According to r²SCAN+rVV10, hexagonal CsBaNb2Se6 [No. 187] has a ΔH_f of -1.4 eV/atom.

At the DFT-r2SCAN level, the (110) facet of cubic ScNi [No. 221] (spin-unpolarized) shows a surface formation energy of 1.4 J m⁻².

According to DFT-r2SCAN, monoclinic CoMnO(PO4) [No. 15] has a maximum altermagnetic spin splitting of 0.24 eV, an average altermagnetic spin splitting of 0.042 eV and an energy of the lowest non-altermagnetic order relative to the lowest altermagnetic order of 1.6 meV per magnetic atom.

According to DFT-r2SCAN, orthorhombic SrTaCrB6 [No. 44] has a bulk elastic modulus of 189 GPa.

According to DFT-r2SCAN, rhombohedral Rh2Pt7B [No. 160] has a net magnetization of 0.1 μB per atom.

At the DFT-HSE06 level, orthorhombic Cs2Bi2MnS5 [No. 62] shows a calculated energy band gap of 2.4 eV.

According to DFT-r2SCAN, monoclinic BeV2O6 [No. 5] has a ΔH_f of -2.6 eV/atom.

At the r²SCAN+rVV10 level, tetragonal TlLaMnO4 [No. 129] shows a density of 7.74 g/cm3 and a cohesive energy E_c of 5.47 eV/atom.